First-principles data

## trigonal SrNb2O6 (strontium metaniobate) [P-31m, trigonal], (0001) in-plane biaxial strain of -2.4%, no out-of-plane cell relaxation
PBEsol results
electron band mass: 1.30 m₀

## trigonal Bi2UO6 [P-3m1, trigonal], +1% (0001) biaxial strain
HISS results
electron band mass: 3.48 m₀